Within LAK on r²SCAN geometries, a Zn atom (bonded to 4 O; 2.74 Å from the defect) at interstitial H (charge -1; as a hydroxyl; nearest metals Zn at 2.4 Å, Zn at 2.4 Å, Zn at 2.6 Å, Zn at 2.7 Å and In at 2.7 Å) in amorphous indium gallium zinc oxide with an atomic ratio of In:Ga:Zn = 1:3:6 (remark: such values missed their lab check; a learned potential made the glass; it may ionize in a larger cell; metals trap two of the electrons, and in HSE06 such forms are almost never as stable as charge +1) is found to have a quadrupole coupling C_Q of ⁶⁷Zn of 34.5 MHz.
Within HSE06 on r²SCAN geometries, a Zn atom (bonded to 4 O; 3.66 Å from the defect) at an O vacancy (charge +2; the missing O was bonded to 3 In and 1 Zn; nearest metals Zn at 1.9 Å, In at 1.9 Å, In at 2.6 Å, In at 2.9 Å and In at 3.0 Å) in amorphous indium gallium zinc oxide with an atomic ratio of In:Ga:Zn = 3:1:2 (remark: such values missed their lab check; a learned potential made the glass) is found to have a quadrupole coupling C_Q of ⁶⁷Zn of -27.3 MHz.
A Zn atom (bonded to 4 O; 2.59 Å from the defect) at interstitial H (charge +1; as a hydroxyl; nearest metals In at 2.6 Å, Zn at 2.6 Å, In at 2.7 Å, In at 3.1 Å and In at 3.2 Å) in non-crystalline In-Zn oxide of metal composition In:Zn = 2:1 was studied in HSE06 on r²SCAN geometries (remark: such values missed their lab check; a learned potential made the glass; includes a lasting rearrangement of the glass), where its quadrupole coupling C_Q of ⁶⁷Zn equals -21.3 MHz.
Within HSE06 on r²SCAN geometries, a Zn atom (bonded to 4 O at 1.92 to 2.04 Å) in non-crystalline In-Zn oxide of metal composition In:Zn = 1:1 (defect-free, quenched sample 1) (remark: such values missed their lab check; a learned potential made the glass) is found to have a quadrupole coupling C_Q of ⁶⁷Zn of 18.8 MHz.
Within LAK on r²SCAN geometries, a Zn atom (bonded to 5 O; 3.72 Å from the defect) at an O vacancy holding one H (charge -1; as H on metal; the missing O was bonded to 2 In and 1 Zn; nearest metals In at 2.0 Å, In at 2.1 Å, Zn at 2.4 Å, Ga at 2.8 Å and Ga at 2.9 Å) in amorphous InGaZnO4 (remark: such values missed their lab check; a learned potential made the glass; metals trap two of the electrons, and in HSE06 such forms are almost never as stable as charge +1) is found to have a quadrupole coupling C_Q of ⁶⁷Zn of 21.3 MHz.
A Zn atom (bonded to 4 O; 3.89 Å from the defect) at an O vacancy (charge +2; the missing O was bonded to 1 In and 3 Zn; nearest metals Zn at 1.7 Å, In at 2.0 Å, Zn at 2.6 Å, Zn at 3.1 Å and Zn at 3.2 Å) in amorphous In-Zn oxide (In:Zn = 1:3) was studied in HSE06 on r²SCAN geometries (remark: such values missed their lab check; a learned potential made the glass), where its quadrupole coupling C_Q of ⁶⁷Zn equals 29.9 MHz.
Within r²SCAN with semicore states, a Zn atom (bonded to 4 O at 1.90 to 2.09 Å) in amorphous indium gallium zinc oxide with an atomic ratio of In:Ga:Zn = 2:3:1 (defect-free, quenched sample 1) (remark: such values missed their lab check; a learned potential made the glass) is found to have a quadrupole coupling C_Q of ⁶⁷Zn of 27.0 MHz.
Within LAK on r²SCAN geometries, a Zn atom (neighbours O at 1.97, 2.02 and 2.06 Å; H at 1.62 Å; nearest metal Zn at 2.69 Å; 1.62 Å from the defect) at interstitial H (charge -1; as H on metal; nearest metals Zn at 1.6 Å, Zn at 1.7 Å, Zn at 3.2 Å, Zn at 3.2 Å and Zn at 3.2 Å) in non-crystalline Ga-Zn oxide of metal composition Ga:Zn = 1:5 (remark: such values missed their lab check; a learned potential made the glass; usually not the lowest form at this charge) is found to have a quadrupole coupling C_Q of ⁶⁷Zn of -19.6 MHz and a field-gradient asymmetry η of 0.55.
Within HSE06 on r²SCAN geometries, a Zn atom (bonded to 4 O; to 5 O without the defect; 3.20 Å from the defect) at interstitial H (charge -1; as H on metal; nearest metals Zn at 1.6 Å, Zn at 1.7 Å, In at 2.6 Å, Ga at 2.9 Å and Zn at 3.2 Å) in amorphous In-Ga-Zn oxide (In:Ga:Zn = 2:1:1) (remark: such values missed their lab check; a learned potential made the glass; usually not the lowest form at this charge; includes a lasting rearrangement of the glass) is found to have a quadrupole coupling C_Q of ⁶⁷Zn of 28.2 MHz.
A Zn atom (neighbours O at 1.87, 2.03 and 2.24 Å; H at 1.60 Å; nearest metal Ga at 2.69 Å; 1.6 Å from the defect) at interstitial H (charge -1; as H on metal; nearest metals Zn at 1.6 Å, Zn at 1.7 Å, Zn at 2.9 Å, Ga at 3.2 Å and In at 3.5 Å) in amorphous indium gallium zinc oxide with an atomic ratio of In:Ga:Zn = 1:1:4 was studied in r2SCAN (remark: such values missed their lab check; a learned potential made the glass; usually not the lowest form at this charge; includes a lasting rearrangement of the glass), where its quadrupole coupling C_Q of ⁶⁷Zn equals 30.7 MHz and its field-gradient asymmetry η equals 0.85.
Within LAK on r²SCAN geometries, a Zn atom (bonded to 5 O; to 4 O without the defect; 3.02 Å from the defect) at an O vacancy (charge +2; the missing O was bonded to 2 In and 2 Zn; nearest metals Zn at 2.0 Å, Zn at 2.4 Å, In at 2.4 Å, In at 2.7 Å and Zn at 3.0 Å) in amorphous indium gallium zinc oxide with an atomic ratio of In:Ga:Zn = 5:1:6 (remark: such values missed their lab check; a learned potential made the glass; the sign means little, as η is near 1) is found to have a quadrupole coupling C_Q of ⁶⁷Zn of -25.3 MHz.
A Zn atom (bonded to 4 O; 3.23 Å from the defect) at an O vacancy holding one H (charge -1; as H on metal; the missing O was bonded to 2 Ga and 2 Zn; nearest metals Ga at 1.3 Å, Zn at 1.8 Å, Zn at 2.1 Å, Zn at 3.2 Å and Zn at 3.4 Å) in amorphous Ga-Zn oxide (Ga:Zn = 1:1) was studied in LAK on r²SCAN geometries (remark: such values missed their lab check; a learned potential made the glass; metals trap two of the electrons, and in HSE06 such forms are almost never as stable as charge +1), where its quadrupole coupling C_Q of ⁶⁷Zn equals 20.9 MHz.
Within r2SCAN, a Zn atom (bonded to 4 O; 3.34 Å from the defect) at an O vacancy holding two H (charge 0; as two H on metals; the missing O was bonded to 1 In, 1 Ga and 2 Zn; nearest metals In at 1.9 Å, Zn at 2.4 Å, Zn at 2.4 Å, Ga at 2.7 Å and Zn at 3.4 Å) in amorphous indium gallium zinc oxide with an atomic ratio of In:Ga:Zn = 1:1:2 (remark: such values missed their lab check; a learned potential made the glass; includes a lasting rearrangement of the glass) is found to have a quadrupole coupling C_Q of ⁶⁷Zn of -20.1 MHz and a field-gradient asymmetry η of 0.71.
Within r2SCAN, a Zn atom (bonded to 4 O at 1.93 to 2.00 Å) in amorphous indium gallium zinc oxide with an atomic ratio of In:Ga:Zn = 5:1:3 (defect-free, quenched sample 1) (remark: such values missed their lab check; a learned potential made the glass) is found to have a quadrupole coupling C_Q of ⁶⁷Zn of -16.4 MHz and a field-gradient asymmetry η of 0.63.